TaPd$_{7}$ (C2/m, no. 12), lithium-for-palladium substitution (next to 8 Pd and 4 Ta), on 1 of 28 sublattice sites; r²SCAN+D3(BJ)-ATM+SOC; near-Fermi-level density of states (DOS, window half-width ≈ 0.4 eV) 0.478 states/eV per atom
MgPt$_{2}$ (I4$_{1}$/amd, no. 141); LDA; near-Fermi-level density of states (DOS, window half-width ≈ 0.4 eV) 0.486 states/eV per atom
Fe$_{4}$CoPt$_{3}$ (C2/m, no. 12), silver-for-platinum substitution (next to 4 Co and 8 Fe), on 1 of 12 sublattice sites; optB86b-vdW (remark: doubtful: the result may owe much to the strain of another method's geometry); near-Fermi-level density of states (DOS, window half-width ≈ 0.4 eV) 0.841 states/eV per atom; spin polarization around the Fermi energy -49.65 %
LaCu$_{3}$O$_{4}$ (Pm-3n, no. 223), iron-for-copper substitution, on 1 of 12 sublattice sites; r²SCAN (remark: doubtful); near-Fermi-level density of states (DOS, window half-width ≈ 0.4 eV) 0.290 states/eV per atom; spin polarization around the Fermi energy 42.99 %; total magnetization of the cell 0.251 μB